Q: What does r²SCAN+rVV10 give for La2GeS in #166?
A: The dip position in the reflection spectrum is 530 nm and the reflectivity at the dip is 28 %.

Q: What does r²SCAN give for Ag2Au4Sb in I4/mmm?
A: The dip position in the reflection spectrum is 620 nm and the reflectivity at the dip is 66 %.

Q: What does r²SCAN+rVV10 give for Sn4TeSe4 in #87?
A: The dip position in the reflection spectrum is 400 nm and the reflectivity at the dip is 50 %.

Task: estimate the r²SCAN result for Zr2IrZn in P21/m.
Answer: dip position in the reflection spectrum 480 nm and reflectivity at the dip 44 %

Task: estimate the r²SCAN result for Sr2PdZn3Ge4 in #115.
Answer: dip position in the reflection spectrum 510 nm and reflectivity at the dip 43 %

Q: What does r²SCAN give for LaAu2 in I41/amd?
A: The dip position in the reflection spectrum is 690 nm and the reflectivity at the dip is 48 %.

Q: What does r²SCAN give for Ta2Ru5Si in #55?
A: The dip position in the reflection spectrum is 610 nm and the reflectivity at the dip is 49 %.

Q: What does r²SCAN give for Ti2Co3Si in #194?
A: The dip position in the reflection spectrum is 630 nm and the reflectivity at the dip is 55 %.

Q: What does r²SCAN give for Ti4NbC4 in #87?
A: The dip position in the reflection spectrum is 720 nm and the reflectivity at the dip is 52 %.

Task: estimate the r²SCAN result for Sc5MgAu6 in #71.
Answer: dip position in the reflection spectrum 460 nm and reflectivity at the dip 30 %

Q: What does r²SCAN give for Al5Ge in #65?
A: The dip position in the reflection spectrum is 740 nm and the reflectivity at the dip is 85 %.

Q: What does r²SCAN give for Ti2NiP in #11?
A: The dip position in the reflection spectrum is 620 nm and the reflectivity at the dip is 48 %.